Computed values

Formula, Space group, Method, E(VB) − E(VB−1) [eV]
O8 Pt3 Ra2, "C2/m, no. 12", r2SCAN, 0.58